r2SCAN+rVV10 predicts that the reaction B-N + HCl → B-Cl + H-N of one molecule with one B-N bond in amorphous sp²-BN (in the activated complex formed at one typical 1.44 Å bond, where the attacked B has 3 N ligands and the departing N binds 3 B at 110° and 119° to that bond) (remark: the glass is a bond-switching model; the highest of 2 saddles; a higher saddle may lie on the way) has a Bader atomic charge Q of the attacked boron centre of 2.26 e, a partial charge (Bader) on the leaving N of -2.14 e, a net atomic charge of the molecule's Cl from Bader analysis of -0.52 e and an atoms-in-molecules (AIM) net charge of the transferred hydrogen of 0.41 e.